Simulation summary

thermal ALD of Rh on the Rh(111) surface from cyclopentadienylrhodium dicarbonyl and H2, doses: 10 Pa for 2 s then 100 Pa for 10 s, with 5 s purges
functional: a mean-field microkinetic model on r2SCAN+rVV10//rev-vdW-DF2 (worse than guessing on published processes)
remark: this model missed its lab check; the model has no sink for the precursor's carbon, so any that stays limits growth; no sign that the precursor is stable; the slab's lower magnetic state isn't used; the window has gaps
upper edge of the ALD window within the scanned range of 50 to 400 °C: 400 °C

thermal ALD of Ru on Ru(0001) from Ru(CO)5, then O2, then H2, doses: 10 Pa for 2 s then 100 Pa for 10 s then 100 Pa for 10 s, with 5 s purges
functional: a mean-field microkinetic model on optB88-vdW//rev-vdW-DF2 (worse than guessing on published processes)
remark: this model missed its lab check; the model has no sink for the precursor's carbon, so any that stays limits growth; no sign that the precursor is stable
upper edge of the ALD window within the scanned range of 50 to 400 °C: 50 °C

thermal ALD of Ir on Ir(111) from Ir(CH2CHCHCH2)Cp, then O3, then H2, doses: 10 Pa for 2 s then 100 Pa for 10 s then 100 Pa for 10 s, with 5 s purges
functional: a mean-field microkinetic model on r2SCAN+rVV10//rev-vdW-DF2 (worse than guessing on published processes)
remark: this model missed its lab check; the model has no sink for the precursor's carbon, so any that stays limits growth; no sign that the precursor is stable
upper edge of the ALD window within the scanned range of 50 to 400 °C: 400 °C

Mo thermal ALD on Mo(110) with Mo(CH2CHCHCH2)3 as the precursor and N2O as the co-reactant, doses: 10 Pa for 2 s then 100 Pa for 10 s, with 5 s purges
functional: a mean-field microkinetic model on rev-vdW-DF2 (worse than guessing on published processes)
remark: this model missed its lab check; depends on steps whose barriers are unknown; the precursor already loosens a ligand as it lands; the model has no sink for the precursor's carbon, so any that stays limits growth; no sign that the precursor is stable; saturation is unsure, as dense layers rebuild the surface; rests on which adsorbates are assumed to crowd each other; the precursor may go on decomposing, so the real window may end far lower; the film may be impure
upper edge of the ALD window within the scanned range of 50 to 400 °C: 400 °C